DFT results

According to r2SCAN+rVV10, a slab of Pca2_1 Hf₀.₅Zr₀.₅O₂(111) in contact on both sides with the (111) surface of short-circuited chromium electrodes (6 cation planes thick, ordered alloy, bcc Cr strained to fit the film, abrupt single-domain model, polarization counted from cubic fluorite, at the interface that the polarization points toward) (remark: not checked against measurements; the electrode is strained by up to 6.0%) has an areal number density of film Zr to electrode Cr contacts of 13.3 per nm², a smallest interatomic separation between film-side Zr and electrode-side Cr of 3.00 Å and a mean contact distance between the film's zirconium and the electrode's chromium atoms of 3.22 Å.